First-principles data

formula & case & functional & remark & result \\
\hline
a free-standing (011) film of 12 cation layers cut from polar orthorhombic (Pca21) Hf0.5Zr0.5O2 & polar axis c, Hf and Zr in alternate planes, bare & one-shot HSE06 on r²SCAN+rVV10 orbitals and geometries & not checked against measurements; includes the effect of the field from its faces' net charge; it may have no barrier to the lower form; only metastable & surface excess energy per unit area relative to the parent crystal, averaged over both sides 1.852 J m⁻²; energy above the bulk monoclinic (P21/c) polymorph 427.2 meV per cation \\
a free-standing (011) film of 8 cation layers cut from polar orthorhombic (Pca21) ZrO2 & polar axis c, at -3% biaxial strain, bare & r²SCAN on r²SCAN+rVV10 geometries & not checked against measurements; includes the effect of the field from its faces' net charge; it may have no barrier to the lower form; only metastable & surface excess energy per unit area, averaged over both sides and referenced to the equally strained crystal 2.001 J m⁻²; energy relative to the unstrained bulk monoclinic (P21/c) phase 688.4 meV per cation \\
substrate-free ultrathin HfO₂ film (polar orthorhombic Pmn21 parent phase, (011) orientation, 5 cation layers) & indexed on a 3.4 × 5.1 × 3.8 Å cell, with 2 × (O replaced by 2 F) on each face per 43 Å² cell, faces named by its polarization as cut & LDA on r²SCAN+rVV10 geometries & not checked against measurements; the film left that phase as it relaxed, and what it became depends on the search & excess energy normalised to surface area, averaged over both sides, taking the crystal and free HF and H₂O at 0 K as zero -0.325 J m⁻²; excess energy over the bulk monoclinic (P21/c) polymorph and free HF and H₂O molecules at 0 K 12.7 meV per cation; vacuum level of the positively polarized surface relative to the negatively polarized surface 0.00 eV \\